According to linear response in PBEsol, Cu2TlSe2 (space group I4/mmm) has an electron-phonon mass enhancement parameter λ of 0.28.
According to linear response in PBEsol, GaPdSi (space group F-43m) has an electron-phonon mass enhancement parameter λ of 0.66.
According to linear response in PBEsol, PtBi2 (platinum dibismuthide) (space group P-3m1) has an electron-phonon mass enhancement parameter λ of 1.11.
At the linear response in PBEsol level, ReTa2B2 (space group P4/mbm) shows an electron-phonon mass enhancement parameter λ of 0.43.
At the linear response in PBEsol level, GaNi6Te2 (space group I4mm) shows an electron-phonon mass enhancement parameter λ of 0.21.
According to linear response in PBEsol, MoTaSc2C4 (space group P63/mmc) has an electron-phonon mass enhancement parameter λ of 0.75.
According to linear response in PBEsol, Ga7AgAc2 (space group P-4m2) has an electron-phonon mass enhancement parameter λ of 0.29.
According to linear response in PBEsol, Mg2YCa (space group Fm-3m) has an electron-phonon mass enhancement parameter λ of 0.32.
At the linear response in r²SCAN level, Pd2NaH2 (space group I4/mmm) shows an electron-phonon mass enhancement parameter λ of 0.63.
According to linear response in r²SCAN, Al3Li (space group I4/mmm) has an electron-phonon mass enhancement parameter λ of 0.50.
According to linear response in PBEsol, ordered LiHg0.5Cd0.5 (space group F-43m) has an electron-phonon mass enhancement parameter λ of 0.54.
According to linear response in PBEsol, In2Nb3ScC2 (space group P3m1) has an electron-phonon mass enhancement parameter λ of 0.17.
According to linear response in PBEsol, OsSc2Li (space group Fm-3m) has an electron-phonon mass enhancement parameter λ of 0.35.
According to linear response in PBEsol, CuZr2 (space group I4/mcm) has an electron-phonon mass enhancement parameter λ of 1.57.
At the linear response in PBEsol level, NbZr3N4 (space group Pm-3m) shows an electron-phonon mass enhancement parameter λ of 1.21.
According to linear response in PBEsol, Re4V3Si (space group R-3m) has an electron-phonon mass enhancement parameter λ of 0.49.
At the linear response in PBEsol level, BiTlPdBa (space group Cmcm) shows an electron-phonon mass enhancement parameter λ of 0.79.
According to linear response in r²SCAN, Cu4TlS3 (space group P4/mmm) has an electron-phonon mass enhancement parameter λ of 0.38.
At the linear response in PBEsol level, GaSr6Ge (space group P-6) shows an electron-phonon mass enhancement parameter λ of 0.19.
According to linear response in PBEsol, RhCaH2 (space group P4/mmm) has an electron-phonon mass enhancement parameter λ of 0.14.
At the linear response in PBEsol level, Pb2Pt (space group Pa-3) shows an electron-phonon mass enhancement parameter λ of 0.99.
At the linear response in PBEsol level, SrIn2Ga2 (space group I4/mmm) shows an electron-phonon mass enhancement parameter λ of 0.35.
According to linear response in PBEsol, NiAs-type cobalt monoantimonide has an electron-phonon mass enhancement parameter λ of 0.26.
At the linear response in PBEsol level, Pd5AlI2 (space group I4/mmm) shows an electron-phonon mass enhancement parameter λ of 0.19.